First-principles data

## tetragonal YCu₂Sn₂ (P4/nmm, #129)
r²SCAN results
mean net atomic charge of Y from Bader analysis: 1.70 e
mean net atomic charge of Cu from Bader analysis: -0.47 e
mean net atomic charge of Sn from Bader analysis: -0.38 e

## monoclinic Li₃CeBi₂Se₆ (C2/m, #12)
r²SCAN results
mean net atomic charge of Li from Bader analysis: 0.91 e
mean net atomic charge of Ce from Bader analysis: 1.80 e
mean net atomic charge of Bi from Bader analysis: 1.17 e
mean net atomic charge of Se from Bader analysis: -1.15 e

## monoclinic C₁₆H₁₇NO (Pc, #7)
r2SCAN+rVV10 results
mean net atomic charge of C from Bader analysis: 0.09 e
mean net atomic charge of H from Bader analysis: 0.06 e
mean net atomic charge of O from Bader analysis: -1.25 e
mean net atomic charge of N from Bader analysis: -1.34 e

## orthorhombic LaCu₂Ag (Cmcm, #63)
r²SCAN results
mean net atomic charge of La from Bader analysis: 1.53 e
mean net atomic charge of Cu from Bader analysis: -0.41 e
mean net atomic charge of Ag from Bader analysis: -0.71 e

## monoclinic C₃H₄FeO₅ (Pc, #7)
r2SCAN+U+rVV10 results
mean net atomic charge of Fe from Bader analysis: 1.54 e
mean net atomic charge of H from Bader analysis: 0.19 e
mean net atomic charge of C from Bader analysis: 1.32 e
mean net atomic charge of O from Bader analysis: -1.25 e

## orthorhombic BiCoSe (Pmn2₁, #31)
r²SCAN results
mean net atomic charge of Bi from Bader analysis: 0.40 e
mean net atomic charge of Co from Bader analysis: 0.20 e
mean net atomic charge of Se from Bader analysis: -0.60 e

## CmI2Cl (C2/m)
r2SCAN+rVV10 results
average QTAIM charge on Cm: 1.88 e
mean net atomic charge of I from Bader analysis: -0.59 e
mean net atomic charge of Cl from Bader analysis: -0.69 e

## monoclinic Ti₂Te (C2/m, #12)
r²SCAN results
mean net atomic charge of Ti from Bader analysis: 0.61 e
mean net atomic charge of Te from Bader analysis: -1.22 e

## tetragonal MgVRh₂ (P4/mmm, #123)
r²SCAN results
mean net atomic charge of Mg from Bader analysis: 1.58 e
mean net atomic charge of V from Bader analysis: 1.20 e
mean net atomic charge of Rh from Bader analysis: -1.39 e

## AlTaO4 (Pnc2)
r²SCAN results
mean net atomic charge of Al from Bader analysis: 2.60 e
mean net atomic charge of Ta from Bader analysis: 3.04 e
mean net atomic charge of O from Bader analysis: -1.41 e

## monoclinic Yb₂AmTaO₆ (P2₁/c, #14)
r²SCAN results
mean net atomic charge of Yb from Bader analysis: 1.78 e
mean net atomic charge of Am from Bader analysis: 1.78 e
mean net atomic charge of Ta from Bader analysis: 2.95 e
mean net atomic charge of O from Bader analysis: -1.38 e

## monoclinic PtAlSe₄ (P2/m, #10)
r2SCAN+rVV10 results
mean net atomic charge of Pt from Bader analysis: 0.18 e
mean net atomic charge of Al from Bader analysis: 2.21 e
mean net atomic charge of Se from Bader analysis: -0.60 e

## Sc3CuGa2 (P4/mmm)
r²SCAN results
mean net atomic charge of Sc from Bader analysis: 1.43 e
mean net atomic charge of Cu from Bader analysis: -1.46 e
mean net atomic charge of Ga from Bader analysis: -1.42 e

## orthorhombic Hf₂Zn₃Al (Fmmm, #69)
r²SCAN results
mean net atomic charge of Hf from Bader analysis: 1.26 e
mean net atomic charge of Zn from Bader analysis: -0.93 e
mean net atomic charge of Al from Bader analysis: 0.28 e

## Y5Ga2Bi (I4/mcm)
r²SCAN results
mean net atomic charge of Y from Bader analysis: 1.35 e
mean net atomic charge of Ga from Bader analysis: -2.23 e
mean net atomic charge of Bi from Bader analysis: -2.05 e

## tetragonal FeCoAl₂ (I4/mmm, #139)
r²SCAN results
mean net atomic charge of Fe from Bader analysis: -1.63 e
mean net atomic charge of Co from Bader analysis: -2.00 e
mean net atomic charge of Al from Bader analysis: 1.81 e

## triclinic CaFeV(P₂O₇)₂ (P1, #1)
r2SCAN+U results
mean net atomic charge of Ca from Bader analysis: 1.68 e
mean net atomic charge of Fe from Bader analysis: 2.08 e
mean net atomic charge of V from Bader analysis: 2.08 e
mean net atomic charge of P from Bader analysis: 3.88 e
mean net atomic charge of O from Bader analysis: -1.53 e

## orthorhombic PdPtGa (Pnma, #62)
r²SCAN results
mean net atomic charge of Pd from Bader analysis: -0.18 e
mean net atomic charge of Pt from Bader analysis: -0.65 e
mean net atomic charge of Ga from Bader analysis: 0.82 e

## LaRuRhAs2 (I-4m2)
r²SCAN results
mean net atomic charge of La from Bader analysis: 1.55 e
mean net atomic charge of Ru from Bader analysis: -0.21 e
mean net atomic charge of Rh from Bader analysis: -0.39 e
mean net atomic charge of As from Bader analysis: -0.48 e

## hexagonal TaN (P6̄2m, #189)
r²SCAN results
mean net atomic charge of Ta from Bader analysis: 1.73 e
mean net atomic charge of N from Bader analysis: -1.73 e

## tetragonal MgCo₄P₂ (P4₂/mnm, #136)
r²SCAN results
mean net atomic charge of Mg from Bader analysis: 1.69 e
mean net atomic charge of Co from Bader analysis: 0.01 e
mean net atomic charge of P from Bader analysis: -0.87 e

## tetragonal Ba₂Sr₂Au (P4/mmm, #123)
r²SCAN results
mean net atomic charge of Ba from Bader analysis: 0.49 e
mean net atomic charge of Sr from Bader analysis: 0.65 e
mean net atomic charge of Au from Bader analysis: -2.28 e

## orthorhombic Pa₂GeS₆ (Pnnm, #58)
r2SCAN+rVV10 results
mean net atomic charge of Pa from Bader analysis: 2.35 e
mean net atomic charge of Ge from Bader analysis: 1.00 e
mean net atomic charge of S from Bader analysis: -0.95 e

## rhombohedral InSb₂Se (R3m, #160)
r2SCAN+rVV10 results
mean net atomic charge of In from Bader analysis: 0.77 e
mean net atomic charge of Sb from Bader analysis: 0.01 e
mean net atomic charge of Se from Bader analysis: -0.79 e

## Sc6SbAs3S2 (C2/m)
r²SCAN results
mean net atomic charge of Sc from Bader analysis: 1.65 e
mean net atomic charge of Sb from Bader analysis: -1.56 e
mean net atomic charge of As from Bader analysis: -1.77 e
mean net atomic charge of S from Bader analysis: -1.52 e

## orthorhombic C₆H₁₆Cl₂N₁₂O (Cmc2₁, #36)
r2SCAN+rVV10 results
mean net atomic charge of C from Bader analysis: 1.75 e
mean net atomic charge of H from Bader analysis: 0.51 e
mean net atomic charge of O from Bader analysis: -1.23 e
mean net atomic charge of N from Bader analysis: -1.33 e
mean net atomic charge of Cl from Bader analysis: -0.77 e

## trigonal Ca₃La₂Ag₄ (P3̄m1, #164)
r²SCAN results
mean net atomic charge of Ca from Bader analysis: 1.25 e
mean net atomic charge of La from Bader analysis: 1.12 e
mean net atomic charge of Ag from Bader analysis: -1.50 e

## cubic Tb₃Se₄ (I4̄3d, #220)
r²SCAN results
mean net atomic charge of Tb from Bader analysis: 1.78 e
mean net atomic charge of Se from Bader analysis: -1.33 e

## hexagonal Hf₅Nb (P6̄2m, #189)
r²SCAN results
mean net atomic charge of Hf from Bader analysis: 0.23 e
mean net atomic charge of Nb from Bader analysis: -1.14 e

## orthorhombic La₃Ni₃Al₂ (Pnma, #62)
r²SCAN results
mean net atomic charge of La from Bader analysis: 1.20 e
mean net atomic charge of Ni from Bader analysis: -1.87 e
mean net atomic charge of Al from Bader analysis: 1.01 e

## trigonal TiCo₃Ga₂ (P3̄m1, #164)
r²SCAN results
mean net atomic charge of Ti from Bader analysis: 1.36 e
mean net atomic charge of Co from Bader analysis: -0.54 e
mean net atomic charge of Ga from Bader analysis: 0.12 e

## rhombohedral Rb₂BaP₂O₇ (R32, #155)
r²SCAN results
mean net atomic charge of Rb from Bader analysis: 0.89 e
mean net atomic charge of Ba from Bader analysis: 1.71 e
mean net atomic charge of P from Bader analysis: 3.86 e
mean net atomic charge of O from Bader analysis: -1.60 e